Simulation summary

Calculations on Zn/Hf co-substituted wurtzite AlN with cation-site fractions of 16.7% Zn and 16.7% Hf (cell and ions relaxed to zero stress, single Al32Zn8Hf8N48 SQS cell) with r2SCAN+rVV10 yield a calculated density of 5.337 g/cm3, an ω_eff,⊥ of the polar phonons (⊥ c) of 592 cm^-1 and an effective polar-mode frequency along the c-axis of 480 cm^-1.
With rev-vdW-DF2, we obtain for solid Co(C15H21Si) (C15H21Si has SMILES CC1=C(C)C(C[Si](C)(C)c2ccc[cH-]2)=C1C) (molecular crystal, SG P-1, 4 f.u./primitive cell) a calculated density of 1.343 g/cm3.
Calculations on antisite disorder in trimolybdenum silicide (Pm-3n) (LRO parameter 0.75, ordered = 1, random = 0) with PBEsol yield a theoretical density of 9.08 g/cm3 and a volume dilatation referred to a perfect lattice of as many sites (uncertain by no less than 0.5 percentage points) of 1.4 %.
With r2SCAN+rVV10, we obtain for Y-doped wurtzite Al0.67Sc0.33N with Y on 2.08% of cation sites (cell and ions relaxed to zero stress, single Al31Sc16YN48 SQS cell) a calculated density of 3.446 g/cm3, an ω_eff,⊥ of the polar phonons (⊥ c) of 606 cm^-1 and an effective polar-mode frequency along the c-axis of 488 cm^-1.